Simulation summary

PBE0-D3(BJ) run on gas-phase reaction SnMe2(OH)2 → SnMe2(OH) + OH finished: Sn-O bond length to the leaving ligand in the reactant = 1.976 Å, total Wiberg-Mayer bond index to the leaving ligand = 0.72, relaxed bond force constant k_relaxed for the bond that dissociates = 310 N/m, net charge on the dissociating ligand in the undissociated reactant from Bader analysis = -0.67 e, De to unrelaxed fragments = 405 kJ/mol
DFT (r2SCAN) run on Sb-substituted ZnO (P63mc, Zn-site dopant fraction 2.08%, dopant density 8.8×10²⁰ cm⁻³), periodic array of neutral dopants, at the undoped r2SCAN lattice, site symmetry 3m, no spin-orbit coupling (remark: not checked against measurements; another form is close in energy, and other methods may prefer it) finished: change in VBM energy due to doping, with the host atom cores as reference = 0.024 eV, spectral weight PKm(k) of the valence band edge state = 84 %, Sb contribution to the valence band maximum = 0.0 %, CBM shift upon doping, with host-core alignment = 0.333 eV, Bloch spectral weight of the CB edge = 71 %, CBM weight on Sb = 9.4 %
DD-PBE0 run on O vacancy occupied by a single H atom in amorphous In-Ga-Zn-O (In:Ga:Zn = 4:2:3) (remark: a learned potential made the glass; not checked against measurements; in r2SCAN it would probably ionise first at some sites) finished: σ of the lowest single-hop energy barrier over sites, metal-bound H → hydroxyl, charge +1 = 0.22 eV, lowest single-hop barrier, standard deviation over sites (q = +1, H moves among the metals) = 0.58 eV
ωB97M-V/C-PCM//B3LYP-D4 run on reaction SiH2(SiH3)-SiH3 + H2F3⁻ (Si-Si cleavage, aqueous, Si cluster model), 3 further explicit waters, etchant at 1 mol/L, associative path (remark: this method missed its lab check; the change with temperature is unreliable) finished: log10 of the Eyring rate constant per bond (s⁻¹) at 80 °C and 1 M etchant = -4.4
ωB97M-V/SMD//B3LYP-D4 run on aqueous cleavage of the Si-Cl bond of Si(OSiH3)2(OH)-Cl (a cluster model of SiO2 with leftover Cl) by HF, 3 further explicit waters, etchant at 1 mol/L, associative path (remark: this method missed its lab check) finished: complexation free energy at 25 °C (reactant complex minus separated reactants) = 23.0 kJ/mol, Gibbs free energy of the first transition state (Si-F bond formation and 2 H transfers) relative to the separated reactants at 25 °C = 45.1 kJ/mol, relative Gibbs energy of the intermediate adduct (25 °C, separated reactants taken as zero) = 24.7 kJ/mol, Gibbs free energy change from the separated reactants to the product complex at 25 °C = -22.4 kJ/mol
r2SCAN on r2SCAN+rVV10 geometries run on vitreous Si3N4, reaction Si-N + H2S → Si-SH + H-N of one molecule with one Si-N bond, at one 1.65 Å bond picked for a low transition state and for a low product, with the attacked Si bonded to 4 N, and the leaving N to 3 Si at angles of 118° and 132° to the bond (remark: the same calculation in r2SCAN+rVV10 missed its lab check on reaction energies; a learned potential made the glass; the molecule splits at another bond first; the attacked bond doesn't fully break) finished: product-state energy with the free molecule plus empty glass as the zero of energy (negative = more stable) = 0.82 eV
r2SCAN+rVV10 run on Ru(0001) with a quarter monolayer of atomic oxygen adsorbed at hcp hollows in a (2×2) arrangement, C atom (bonded to 3 H and C) of intact adsorbed acetic acid, coverage 0.99 per nm² finished: r(C-H) = 1.09 Å, bond distance R(C–C) = 1.49 Å, vertical position with respect to the top non-H surface atom prior to adsorption = 3.3 Å
hybrid DFT (HSE06) run on GaAl7N8 (Cm), substitutional chromium on the gallium site, an ordered alloy (remark: this method missed its lab check on levels) finished: ZPL (e⁻ capture at q = +1) = 2.78 eV, reorganization energy for electron capture by the q = +1 defect = 0.89 eV, avg. phonon energy (e⁻ capture at q = +1) = 93 meV, lower bound on the HR factor for electron capture at charge +1 = 9.6, classical CC-diagram barrier to nonradiative electron trapping by a defect of charge +1 = 1.01 eV, free-to-bound emission peak (radiative electron capture, initial q = +1) = 1.90 eV